First-principles data

* MgGeSbAsO8 (No. 8): GGA-PBEsol shear sound speed (polycrystalline) 2.964 km s⁻¹, Debye temperature Θ_D from the average sound velocity 429.0 K
* ordered ZnSe0.5S0.5 (No. 115), superlattice with a 4 + 4 repeat: GGA-PBEsol (remark: doubtful) lattice thermal conductivity (κ_xx + κ_yy + κ_zz)/3 at 300 K 13.29 W/m-K